{"formula": "P42/nmc tetragonal ZrO2, Sr on 3.12% of cation sites, compensating O vacancies on 1.56% of O sites", "case": "Zr31SrO63 SQS supercell, one configuration, matched to the polar phase's (111) plane at -3% biaxial strain, own lowest-energy orientation", "xc": "r²SCAN+rVV10", "remark": "the tetragonal cell is distorted, and is tetragonal only on average", "cell volume normalised by the number of cation sites [Å^3]": 34.43, "average in-plane stress (positive = tensile, negative = compressive) [GPa]": -0.9}
{"formula": "amorphous In-Zn mixed oxide with a molar In-to-Zn ratio of 1:5", "case": "O atom (bonded to 2 In and 1 Zn; to 1 In and 3 Zn without the defect; 2.18 Å from the defect) at an O vacancy (charge +2; the missing O was bonded to 3 In; nearest metals In at 2.1 Å, In at 2.3 Å, In at 2.9 Å, Zn at 2.9 Å and Zn at 3.1 Å)", "xc": "LAK on r²SCAN geometries", "remark": "such values missed their lab check; a learned potential made the glass; includes a lasting rearrangement of the glass", "¹⁷O NMR quadrupolar coupling parameter C_Q [MHz]": 4.92}
{"formula": "GdAlO3 (perovskite)", "case": "space group 62 (Pnma), zero applied stress, pseudo-cubic basis with c ≥ b ≥ a", "xc": "r²SCAN+rVV10", "remark": "this method missed its lab check", "a-axis soft-mode frequency [1/cm]": 211, "wavenumber of the soft transverse optical phonon polarised along b [1/cm]": 214, "soft TO mode frequency for E ∥ c [1/cm]": 214, "ratio of the soft-mode dielectric strength to the ionic permittivity along a": 0.65, "fractional soft-mode contribution to ε_ion along b": 0.31, "soft-mode share of the c-axis lattice permittivity": 0.31}
{"formula": "a-InGaZnO4 cooled at a rate of 3 × 10¹² K/s", "case": "In atom (bonded to 5 O; 2.62 Å from the defect) at interstitial H (charge -1; as a hydroxyl; nearest metals Ga at 2.5 Å, Zn at 2.5 Å, In at 2.6 Å, In at 2.6 Å and Zn at 3.3 Å)", "xc": "LAK on r²SCAN geometries", "remark": "such values missed their lab check, which had only other elements; a learned potential made the glass; it may ionize in a larger cell; metals trap two of the electrons, and in HSE06 such forms are almost never as stable as charge +1", "C_Q (e²qQ/h) of ¹¹⁵In [MHz]": -243}
{"formula": "Ge(111) surface with each topmost Ge atom bonded to one F atom", "case": "etch step (*Ge)2GeF2 + HF(g) → (*Ge)GeF3 + *GeH (HF breaking the Ge-Ge back bond; once the site has reacted with 1 F2), in-plane cell area of 1.25 nm²", "xc": "HSE06-D3(BJ)//r²SCAN+rVV10", "remark": "not checked against measurements; an adsorbed atom starts beneath the surface", "reactant adsorption energy (negative if bound) [eV]": -0.27}
{"formula": "GaCl(OH2) → GaCl + H2O (gas phase)", "xc": "PBE0-D3(BJ)//ωB97X-D3(BJ)", "remark": "not checked against measurements", "ΔE_diss(0 K) [eV]": 0.30}
{"formula": "pristine anatase TiO2(101)", "case": "surface Ti atom (bonded to 5 O, and to N of the adsorbate; 0.4 Å below the adsorbate-free surface's top heavy atom) beside the adsorbed product of the step SiMe3(NMe2) → SiMe3* + NMe2*, adsorbate coverage of 0.86 per nm²", "xc": "r²SCAN ΔSCF on r²SCAN+rVV10 geometries", "remark": "its lab check passed, but had no case like this; the product may have lower forms; less sure for a transition metal in a compound", "EB(Ti 2p3/2) − EB(substrate Ti 2p3/2) [eV]": -0.44, "ΔBE_initial(Ti 2p3/2) vs. substrate peak [eV]": -0.39, "final-state (screening) contribution to the Ti 2p3/2 binding energy shift from the substrate line [eV]": -0.05}
{"formula": "gas-phase ligand exchange Ir(acac)(CO)2 + SiH3N(CH3)2 → Ir(N(CH3)2)(CO)2 + SiH3OC(CH3)(CHC(CH3)(O))", "case": "acac: acetylacetonate", "xc": "ωB97M-V//ωB97X-D3(BJ)", "remark": "not checked against measurements; a far lower saddle may exist", "enthalpy of the singlet transition state for step 1 of 2 relative to the separated reactants at 298 K [kJ/mol]": 28.6}
{"formula": "gaseous MoCp2(NH2)", "case": "name: amidobis(cyclopentadienyl)molybdenum", "xc": "ωB97M-V//ωB97X-D3(BJ)", "remark": "not checked against measurements", "vertical ionization energy [eV]": 5.27, "IP_ad [eV]": 5.18, "adiabatic electron affinity [eV]": 0.54, "vertical detachment energy of the anion [eV]": 0.90}
{"formula": "gas-phase reaction SnMe(NMe2)3 + HF → SnMeF(NMe2)2 + HNMe2", "xc": "ωB97M-V//PBE0-D3(BJ)", "remark": "not checked against measurements", "heat of reaction at 298 K (ΔH, negative if exothermic) [kJ/mol]": -71.2, "reaction Gibbs free energy at 298 K and 1 bar [kJ/mol]": -84, "reaction Gibbs free energy at 500 K and 1 bar [kJ/mol]": -93, "reaction Gibbs free energy at 700 K and 1 bar [kJ/mol]": -101}
{"formula": "substitutional Ru on the Hf site in amorphous Hf41Si11N48", "case": "sample mean, one value per site", "xc": "PBEsol on r²SCAN geometries", "remark": "not checked against measurements; a learned potential made the glass; the electronic state varies in some hops; some hops differ from the host atom's; some hops don't start from their lowest state; sites were chosen for an easy hop of the host's atom", "Q − Q_self for the vacancy hop, with Hf as the self-diffusing atom (barrier difference less binding) [eV]": -0.20}
{"formula": "bare tungsten(110)", "case": "reaction Ru(EtCp)2 → C14H17Ru* + H* (by C-H scission; Ru(EtCp)2 = bis(ethylcyclopentadienyl)ruthenium) at a full inhibitor layer of 3-hexyne (bound by hexyne → C6H9* + ½ H2; 3.4 per nm²), supercell area of 1.48 nm²", "xc": "optB88-vdW//r²SCAN+rVV10", "remark": "not checked against measurements", "reaction energy from the separated reactants to the adsorbed products [eV]": 0.73}
{"formula": "zinc-blende SiGe", "case": "substitutional Hg impurity at the Si site, chemically ordered alloy, total spin moment of 1 μ_B in the -1 charge state and 0 μ_B in the -2 charge state", "xc": "HSE06", "remark": "such values missed their lab check", "energy released on relaxing charge state -1 from the equilibrium geometry of charge state -2 to its own [eV]": 0.10, "electron–phonon coupling strength (Huang–Rhys factor) in charge state -1, from the geometry of charge state -2": 6.6, "effective phonon energy ħΩ in charge state -1, along the -1/-2 configuration coordinate [meV]": 15, "energy released on relaxing charge state -2 from the equilibrium geometry of charge state -1 to its own [eV]": 0.14, "electron–phonon coupling strength (Huang–Rhys factor) in charge state -2, from the geometry of charge state -1": 8.1, "effective phonon energy ħΩ in charge state -2, along the -1/-2 configuration coordinate [meV]": 17}
{"formula": "P at the coincidence interface of Mo(110) with O-terminated α-quartz SiO2(0001)", "case": "one solute atom per 1.19 nm², matched at 17:6 surface cells, rotated by 4.7°, SiO2 strained by -0.9% and -4.3%", "xc": "r2SCAN", "remark": "not checked against measurements; an idealized interface, with no sites tried inside the SiO2; the partner has distorted; the conductor would break within itself first; the fracture surfaces are metastable; the bare oxygen-rich face may have a lower form", "free-surface segregation energy of a solute from a substitutional site in bulk Mo to the Mo fracture surface (negative if bound) [eV]": -3.51}
{"formula": "WO3", "sg": "No. 14", "case": "interstitial Na atom", "xc": "DD-RSH-CAM", "remark": "a lower state may be missing; a less sure level; this method missed its lab check", "(+1/0) level relative to the valence band maximum [eV]": 3.44, "(+1/0) level's depth below the conduction band minimum [eV]": 0.43}
{"formula": "NaHg", "sg": "No. 63", "case": "after r2SCAN structural relaxation, unit cell with c < a < b", "xc": "r²SCAN + Boltzmann transport with a constant relaxation time", "remark": "this method missed its lab check on Hall coefficients for a constant mean free path; so anisotropic that a polycrystal's value can lie far from the mean", "ordinary Hall coefficient for B ∥ a and ωcτ ≪ 1 at 295 K (RH < 0 for electrons) [×10⁻¹⁰ m³/C]": -2.08, "295 K ordinary Hall coeff. (low field, B along b, − for electrons, + for holes) [×10⁻¹⁰ m³/C]": -2.63, "ordinary Hall resistivity per unit field ρH/B at 295 K for weak B along c (negative for electron-like conduction) [×10⁻¹⁰ m³/C]": -2.21, "ordinary Hall effect (OHE) coefficient averaged over orientations at 295 K (weak field, negative for electrons) [×10⁻¹⁰ m³/C]": -2.31}
{"formula": "cubic In2O3", "case": "substitutional B impurity at the In site, off-center B at the In(C2) site, vacancy-interstitial-like geometry, charge-neutral defect", "xc": "HSE06 (partly with r²SCAN force constants) + T-matrix and Boltzmann transport", "remark": "the same calculation in r2SCAN missed its lab check", "critical defect density nc for a 10% loss of lattice thermal conductivity (LTC) at 300 K [cm^-3]": 1.7e+19, "critical defect density nc for a 50% loss of lattice thermal conductivity (LTC) at 300 K [cm^-3]": 3.2e+20}
{"formula": "neutral Be atom interacting with a neutral Ni atom in vacuum", "case": "lowest-lying state found, unrestricted orbitals", "xc": "scalar-relativistic r²SCAN", "2M_S at R = 0.8 Å": 0.00, "2M_S at R = 0.9 Å": 0.00, "2M_S at R = 1 Å": 0.00, "2M_S at R = 1.1 Å": 0.00, "2M_S at R = 1.2 Å": 0.00, "2M_S at R = 1.3 Å": 0.00}
{"formula": "electron-impact ion-pair formation from gas-phase Sc(SiH3)Cl2 giving rearranged Sc(SiH3)Cl⁺ and Cl⁻", "xc": "B2GP-PLYP-D3(BJ)//ωB97X-D3(BJ)", "remark": "not checked against measurements", "thermochemical threshold Eth(0 K) [eV]": 8.35}
{"formula": "shorted Hf0.5Zr0.5O2-based FeCAP (Pca21 phase, (001) orientation) with CoSi2(001) electrodes terminated by silicon", "case": "8 cation planes thick, ordered alloy, fluorite-type CoSi2 strained to fit the film, abrupt single-domain model, polarization counted from cubic fluorite, with 1 O removed for each outermost cation at its top interface, polarized toward the top interface", "xc": "PBEsol on r²SCAN+rVV10 geometries", "remark": "the same calculation in HSE06 missed its lab check; the electrode is strained by up to 5.1%", "electron barrier Φe at the interface with negative bound polarization charge [eV]": 1.09, "electron Schottky barrier height with polarization pointing toward the interface [eV]": 0.38, "Schottky barrier for holes ΦBp (P away from the contact) [eV]": 2.90, "φBp at the interface where P points from the film into the electrode [eV]": 3.61}
{"formula": "a-Si3N4 slab terminated by NH2 (4.3 nm⁻²) and NH (4.3 nm⁻²)", "case": "reaction [C6H4N3]* + HfCl4 → Cl* + [C6H4N3]HfCl3 at a full inhibitor layer of benzotriazole (bound by benzotriazole + NH2* → C6H4N3* + NH3; 3.4 per nm²), less one molecule per cell,, supercell area of 1.16 nm²", "xc": "HSE06-D3(BJ)//r²SCAN+rVV10", "remark": "not checked against measurements; an unconfirmed saddle; its edge-sharing tetrahedra may be unusually reactive; one patch of a glass that a learned potential made; the slab has a lower form", "ETS relative to the separated reactants [eV]": -0.81, "activation barrier from the adsorbed state [eV]": 0.74}
{"formula": "CH2CHCHCH2 adsorbed on Rh(111)", "xc": "detailed balance with unit sticking on rev-vdW-DF2", "remark": "this method missed its lab check on binding energies", "log10 k_des (s⁻¹) at 200 °C": -6.1, "log10 k_des (s⁻¹) at 300 °C": -1.9, "log10 k_des (s⁻¹) at 400 °C": 1.0}
{"formula": "gaseous MoCpMe", "case": "name: (cyclopentadienyl)(methyl)molybdenum", "xc": "B2GP-PLYP-D3(BJ)//ωB97X-D3(BJ)", "remark": "the singlet is spin-contaminated, so the true gap is probably about twice this", "triplet-to-singlet electronic energy change [eV]": 0.23}
{"formula": "clean (111) surface of iridium", "case": "Cl atom (in Cl2Ga; bonded to Ga) of reacted GaCl3 (split into Cl2Ga (on Ir) and Cl (on Ir)), adsorbate coverage of 0.98 per nm²", "xc": "PBEsol ΔSCF on r²SCAN+rVV10 geometries", "remark": "its lab check passed, but had no case like this; other products may be lower", "Cl 2p3/2 binding energy (referenced to the Fermi level, calibrated to one measured line) [eV]": 198.07}